Computed values

isolated neutral Y–W atom pair, head-on approach along the lowest potential curve found, at the stated c.m. energy by scalar-relativistic CCSD(T) (remark: not checked against measurements; lacks spin-orbit coupling, which matters here; less sure, as one determinant describes the pair poorly) -> closest-approach distance at 1 eV 1.859 angstrom
isolated neutral Mn–Ba atom pair, head-on approach along the lowest potential curve found, at the stated c.m. energy by scalar-relativistic LDA (remark: not checked against measurements) -> closest-approach distance at 1000 eV 0.618 angstrom, closest-approach distance at 3000 eV 0.4447 angstrom
isolated neutral Zn–Xe atom pair, head-on approach along the lowest potential curve found, at the stated c.m. energy by scalar-relativistic ωB97M-V (remark: not checked against measurements) -> closest-approach distance at 1000 eV 0.649 angstrom, closest-approach distance at 3000 eV 0.4618 angstrom
isolated neutral Rh–Hf atom pair, head-on approach along the lowest potential curve found, at the stated c.m. energy by scalar-relativistic LDA (remark: not checked against measurements) -> closest-approach distance at 300 eV 0.933 angstrom, closest-approach distance at 1000 eV 0.711 angstrom, closest-approach distance at 3000 eV 0.526 angstrom
isolated neutral Sr–Au atom pair, head-on approach along the lowest potential curve found, at the stated c.m. energy by scalar-relativistic PBE0 (remark: not checked against measurements) -> closest-approach distance at 1000 eV 0.718 angstrom, closest-approach distance at 3000 eV 0.523 angstrom
isolated neutral Be–Cd atom pair, head-on approach along the lowest potential curve found, at the stated c.m. energy by scalar-relativistic LDA (remark: not checked against measurements) -> closest-approach distance at 1 eV 1.915 angstrom, closest-approach distance at 3 eV 1.679 angstrom, closest-approach distance at 10 eV 1.348 angstrom, closest-approach distance at 30 eV 1.056 angstrom, closest-approach distance at 100 eV 0.787 angstrom, closest-approach distance at 300 eV 0.566 angstrom
isolated neutral Y–Ru atom pair, head-on approach along the lowest potential curve found, at the stated c.m. energy by scalar-relativistic MP2 (remark: not checked against measurements) -> closest-approach distance at 100 eV 1.114 angstrom, closest-approach distance at 300 eV 0.903 angstrom, closest-approach distance at 1000 eV 0.665 angstrom
an isolated pair of neutral Se and Y atoms, lowest electronic state found, head-on collision, by centre-of-mass energy by scalar-relativistic ωB97M-V (remark: not checked against measurements) -> closest-approach distance at 1000 eV 0.622 angstrom, closest-approach distance at 3000 eV 0.441 angstrom
an isolated pair of neutral Sn and Pb atoms, lowest electronic state found, head-on collision, by centre-of-mass energy by scalar-relativistic PBE0 (remark: not checked against measurements; lacks spin-orbit coupling, which matters here) -> closest-approach distance at 1 eV 2.121 angstrom, closest-approach distance at 3 eV 2.009 angstrom, closest-approach distance at 10 eV 1.799 angstrom, closest-approach distance at 30 eV 1.561 angstrom, closest-approach distance at 100 eV 1.285 angstrom
an isolated pair of neutral Be and Pd atoms, lowest electronic state found, head-on collision, by centre-of-mass energy by scalar-relativistic PBE0 (remark: not checked against measurements) -> closest-approach distance at 1000 eV 0.3578 angstrom, closest-approach distance at 3000 eV 0.2207 angstrom
isolated neutral Zn–Sr atom pair, head-on approach along the lowest potential curve found, at the stated c.m. energy by scalar-relativistic CCSD(T) (remark: not checked against measurements; less sure, as one determinant describes the pair poorly) -> closest-approach distance at 10 eV 1.740 angstrom, closest-approach distance at 30 eV 1.373 angstrom
isolated neutral S–Ba atom pair, head-on approach along the lowest potential curve found, at the stated c.m. energy by scalar-relativistic Hartree-Fock (remark: not checked against measurements) -> closest-approach distance at 1 eV 2.025 angstrom, closest-approach distance at 3 eV 1.927 angstrom, closest-approach distance at 10 eV 1.721 angstrom, closest-approach distance at 30 eV 1.461 angstrom, closest-approach distance at 100 eV 1.151 angstrom, closest-approach distance at 300 eV 0.853 angstrom